Simulation summary

At the GFN1-xTB (tight binding) level, diamond cubic Sn (-1.5% biaxial strain in the (001) plane) shows a lowest zone-center optical phonon frequency (negative if imaginary) of 214.1 cm-1.

According to PBE+D3, InAlPBi (P3m1, no. 156) has a ΔHf of -0.02 eV atom⁻¹.

According to HSE06@PBE, Li2NbBiO6 (R3) (+2% uniaxial strain along [0001]) has a computed smallest direct gap of 3.104 eV.

According to SCAN, TaPt3SSe7 (P3m1) has an average DOS within approximately ±0.4 eV of the Fermi level of 0.248 states/eV per atom.

At the MACE-MPA-0 (machine-learned potential) level, the hafnium titanium vanadium oxide HfTi2VO8 (Pmmm, no. 47) (-1% uniaxial strain along [001]) shows a cell volume per atom of 11.1 Å³ per atom.

According to DFT-PBEsol, a sheet of PbBr2 has a lattice parameter along the a axis of 4.368 Å, an average nearest-neighbor distance of 3.025 Å, an out-of-plane distance between the outermost atoms of 3.339 Å, a shortest Br–X distance (X in the first shell) of 3.025 Å and a distance from bromine to the furthest atom in its first coordination sphere of 3.025 Å.

At the DFT-PBE level, cotunnite-type PbF2 (+0.5% biaxial strain in the (010) plane) shows a conduction-band effective mass of 0.82 mₑ.

According to PET-OMAD-S (machine-learned potential), A15 Nb3Rh (-0.8% biaxial strain in the (001) plane) has an energy difference ΔE with respect to the unstrained lattice of 2.360 meV per atom and a mean in-plane normal stress in the tension-positive convention of -2.895 GPa.

At the SCAN level, the potassium bismuth hafnium oxide KBiHf2O6 (Pmm2, no. 25) (+1.5% uniaxial strain along [010]) (remark: doubtful) shows a conduction-band effective mass of 1.22 mₑ.

According to vdW-DF-cx, the gallium aluminum nitride GaAlN2 (P3m1, no. 156) (P3m1 order with 12% unlike pairs) has a computed band-gap energy of 2.22 eV.

According to DFT-PBE, WMoN2 (P3m1) has an average DOS within approximately ±0.2 eV of the Fermi level of 0.644 states/eV per atom.

According to rev-vdW-DF2, awaruite (Ni3Fe) has a computed band-gap energy of 0.00 eV.

According to DFT-r2SCAN, the potassium tin chloride KSn2Cl5 (I4/mcm, no. 140) (remark: doubtful) has a conduction-band effective mass of 0.50 mₑ.

At the DFT (LDA) level, zinc-blende GaN (F-43m, no. 216) shows a computed smallest direct gap of 1.781 eV. Measurements on GaN (F-43m) find a band gap of 3.3 eV (cubic).

At the DFT-r2SCAN level, orthorhombic Ti3Sn (+2% uniaxial strain along [010], other dimensions held) shows an average nearest-neighbor distance of 2.819 Å, a shortest Ti–X distance (X in the first shell) of 2.768 Å and a distance from titanium to the furthest atom in its first coordination sphere of 3.120 Å.

At the GLLB-SC level, a free-standing 2D crystal of InGe2SbS5 shows a conduction-band effective mass of 0.26 mₑ.